Simulation summary

Sn2Nb (space group Fddd)
functional: r2SCAN
mean phonon frequency (Nb): 182 cm-1
mean phonon frequency (Sn): 104 cm-1